Simulation summary

Compound, Space group, System, Theory, AMSET p-type PF_best/PF_worst at 900 K and the optimal doping for the best axis, "Dimensionless figure of merit at 900 K, optimized over hole concentration, for an assumed phonon thermal conductivity", Valence-band deformation potential [eV], ε∞ used in AMSET, Static dielectric constant used in AMSET, Effective energy of the polar optical phonons [meV]
Ag2ZnIn2S5, C2221, "temperature: 900, carriers: holes, doping: 19", r²SCAN, 2.7, 0.40, 2.3, 6.4, 9.5, 35